Crystal & Symmetry & System & Theory & Volume per atom [Å³ per atom] \\
\hline
Sr$_2$Au$_3$Ga$_5$ & Ibam & - & DFT (r2SCAN) & 21.1 \\
Ni$_{0.746}$Pt$_{0.254}$ & Fm$\bar{3}$m & random mixed crystal & DFT (r2SCAN) & 12.0 \\